crystal  symmetry  case  method  result
potassium lead tribromide (KPbBr3)  Pnma, orthorhombic  -  PBEsol  harmonic mean of the directional hole effective masses 1.846 mₑ
CsKMgPb  Amm2  -  r²SCAN  Voigt–Reuss–Hill shear modulus 5.07 GPa; VRH Young's modulus 13.25 GPa; energy relative to the P21/m phase 13.72 meV/atom; Poisson's ratio from the Hill-averaged bulk and shear moduli 0.308; polycrystalline P-wave velocity 2.216 km/s; shear sound speed (polycrystalline) 1.168 km/s
C4H10NO5Re  Pca21  at 0.5 GPa  rVV10  calculated energy gap 3.63 eV
CaSe2Y  R-3m, rhombohedral  -  r²SCAN  ρ 4.805 g/cm^3; ⟨dNN⟩ 2.908 Å